First-principles data

With r2SCAN+rVV10//rev-vdW-DF2, we obtain for adsorbed Si2Cl6 on NiSi(111) (mixed Ni/Si termination, CO precoverage 6.9 nm⁻²) (slab area 1.16 × 10⁻¹⁴ cm² per cell) (remark: the same calculation in rev-vdW-DF2 missed its lab check on clean surfaces; the surface itself rearranges) an adsorption energy, with more negative values meaning stronger binding of -0.64 eV and a coverage-induced change in adsorption energy from the clean surface (positive if weaker) of -0.06 eV. Calculations on WCl5/freestanding 1L-MoS2 with V_S in the top S plane at a concentration of 1 per 16 sites of that plane (associative (non-dissociative) adsorption at 0.72 nm⁻²) with ωB97M-V//r2SCAN+rVV10 (remark: not checked against measurements; at best metastable, as a reacted form is lower in r2SCAN+rVV10) yield an Ead (negative values indicate attraction to the surface) of -0.69 eV. Calculations on Si3H8 adsorbed on Si-terminated C54-TiSi2(111) precovered with 3.9 (Cp) per nm² (slab area 1.82 × 10⁻¹⁴ cm² per cell) with RPBE//rev-vdW-DF2 (remark: the same calculation in rev-vdW-DF2 missed its lab check on clean surfaces; it may split as it lands; the layer has a lower arrangement that the search missed) yield an adsorption energy, with more negative values meaning stronger binding of 0.33 eV. Calculations on Ta(NMe2)5 adsorbed on hydroxylated bixbyite In2O3(111), with 3.4 bridging OH per nm² (associative (non-dissociative) adsorption at 0.56 nm⁻²) with RPBE-D3//r2SCAN+rVV10 (remark: not checked against measurements; the gap nearly closes, so it's sensitive to the cell and method; a bond of the surface opens) yield an Ead (negative values indicate attraction to the surface) of -1.17 eV.